Calculated properties

[HSE06] La8As5P in I-4: density of states within about 0.4 eV of the Fermi level = 0.752 states/eV per atom
[MGGAC] PtNi3Si5 in P3m1, substitutional In impurity at the Si site (site 5 of 5), 1 in 20: density of states within about 0.4 eV of the Fermi level = 0.282 states/eV per atom
[r²SCAN] Ti3Ir in Immm, neutral Ti antisite on the Ir site, 36-atom cell: density of states within about 0.4 eV of the Fermi level = 1.051 states/eV per atom
[SOGGA] IrRhZnGa in F-43m, Pd substituting for Ir, 12.5% Pd: density of states within about 0.4 eV of the Fermi level = 0.281 states/eV per atom
[r²SCAN] TiCo5Al4 in P4/mmm (remark: doubtful: the cells may be in different spin or electronic states, so their differences needn't come from the stated change): density of states within about 0.4 eV of the Fermi level = 0.609 states/eV per atom, largest spin moment on one atom = 0.000 μB
[LAK] LiMnAs in P4/nmm, neutral As vacancy, 24-atom cell: density of states within about 0.4 eV of the Fermi level = 0.106 states/eV per atom, largest spin moment on one atom = 4.059 μB
[WC] HfZrAg in P4/nmm: density of states within about 0.4 eV of the Fermi level = 0.927 states/eV per atom
[GGA-PBEsol] Y3Zn2Ga4 in C2/m, substitutional Ta impurity at the Y site (site 2 of 2), 1 in 9: density of states within about 0.4 eV of the Fermi level = 0.467 states/eV per atom
[GGA-PBEsol] CsCl-type cobalt aluminide, substitutional B impurity at the Al site, 12.5% B (remark: doubtful: the k-mesh, or the interpolation on it, may be too coarse): density of states within about 0.4 eV of the Fermi level = 0.496 states/eV per atom
[optPBE-vdW] Zr2Mo2C3 in P-1: density of states within about 0.4 eV of the Fermi level = 0.462 states/eV per atom
[r²SCAN] Na2RuF6 in P-31m, neutral F vacancy, 27-atom cell: density of states within about 0.4 eV of the Fermi level = 0.241 states/eV per atom, spin polarisation near the Fermi level = -99.82 %, net spin moment of the cell = 7 μB, largest spin moment on one atom = 2.023 μB
[HSE12] YAu2Al4Si in P4/nmm: density of states within about 0.4 eV of the Fermi level = 0.170 states/eV per atom
[GGA-PBEsol] Zr2InAl in I-4m2, Cd substituting for In, 11.1% Cd: density of states within about 0.4 eV of the Fermi level = 0.668 states/eV per atom
[TM] Ta2CrSe4Te2 in P3m1 (remark: not the ground state; doubtful): density of states within about 0.4 eV of the Fermi level = 0.642 states/eV per atom
[HSE06] CrAl5 in C2/c: density of states within about 0.4 eV of the Fermi level = 0.278 states/eV per atom
[optPBE-vdW] Zr5Sb3As in P63/mcm: density of states within about 0.4 eV of the Fermi level = 0.576 states/eV per atom
[GGA-PBEsol] CaPt2ZnSi in P4/nmm: density of states within about 0.4 eV of the Fermi level = 0.467 states/eV per atom
[GGA-PBEsol] NbMo3C2N2 in P-6m2, neutral Mo vacancy (next to 3 C and 3 N), 32-atom cell: density of states within about 0.4 eV of the Fermi level = 0.371 states/eV per atom
[r²SCAN+SOC] α-tantalum hemicarbide in P-3m1: density of states within about 0.4 eV of the Fermi level = 0.203 states/eV per atom
[r²SCAN+D3(BJ)] VSnS2Se2 in Cm, substitutional I impurity at the Se site (next to 1 Sn and 2 V), 1 in 12: density of states within about 0.4 eV of the Fermi level = 0.314 states/eV per atom, spin polarisation near the Fermi level = 72.20 %, net spin moment of the cell = 6.927 μB, largest spin moment on one atom = 1.497 μB
[GGA-PBEsol] Sc2IrCo3 in R-3m, neutral Sc vacancy, 24-atom cell: density of states within about 0.4 eV of the Fermi level = 1.189 states/eV per atom, spin polarisation near the Fermi level = -29.32 %, net spin moment of the cell = 7.086 μB, largest spin moment on one atom = 0.702 μB
[HSE12s] RuCu3Al8 in Pm-3m: density of states within about 0.4 eV of the Fermi level = 0.320 states/eV per atom
[AM05] CaPd4Al6 in P-6m2, neutral interstitial Pd, 33-atom cell: density of states within about 0.4 eV of the Fermi level = 0.332 states/eV per atom
[GGA-PBEsol] NbAl17 in R3m: density of states within about 0.4 eV of the Fermi level = 0.432 states/eV per atom
[TPSS] ZrTi3N4 in Cmmm, O substituting for N (next to 5 Ti and 1 Zr), 25% O: density of states within about 0.4 eV of the Fermi level = 0.387 states/eV per atom
[r²SCAN] Y8GeP3Se4 in R-3m, S substituting for P, 1 in 6: density of states within about 0.4 eV of the Fermi level = 0.311 states/eV per atom
[r²SCAN+SOC] LaCu4AsP2 in P4/nmm, neutral La vacancy, 32-atom cell: density of states within about 0.4 eV of the Fermi level = 0.277 states/eV per atom
[HSE06] Cr3PdN in Pm-3m, substitutional O impurity at the N site, 12.5% O (remark: not the ground state; doubtful): density of states within about 0.4 eV of the Fermi level = 0.644 states/eV per atom
[MS-PBEl] Ta2W2MoN5 in P-6m2 (remark: doubtful: the cell's symmetry or starting geometry may have kept it from a lower structure): density of states within about 0.4 eV of the Fermi level = 0.372 states/eV per atom
[GGA-PBEsol] ZrFeOs2B2 in Cmmm: density of states within about 0.4 eV of the Fermi level = 0.705 states/eV per atom, spin polarisation near the Fermi level = -19.87 %, highest zone-centre vibration of the computed cell = 695.9 cm⁻¹, largest spin moment on one atom = 1.254 μB
[HSE06] Hf2MnCo3 in R-3m, neutral Co vacancy, 24-atom cell: density of states within about 0.4 eV of the Fermi level = 0.448 states/eV per atom, spin polarisation near the Fermi level = -5.38 %, net spin moment of the cell = 22.2 μB, largest spin moment on one atom = 3.372 μB
[r²SCAN+D3(BJ)] Nb8SeS3 in I4mm: density of states within about 0.4 eV of the Fermi level = 0.548 states/eV per atom, energy of mixing from Nb2Se and Nb2S in the P4/nmm structure = 3.914 meV/atom